First-principles data

Si5Ge [P21, monoclinic] by Tersoff (force field) → ΔH_mix from the P43212 end members Ge and Si 15.74 meV per atom